Compound  Space group  Case  Functional  DOS near EF (about ±0.4 eV) [states/eV per atom]  Relative energy vs. the run started from ferromagnetic order [meV per Fe atom]
TaNb3Fe8  R3m  no spin  r²SCAN  1.487  433.8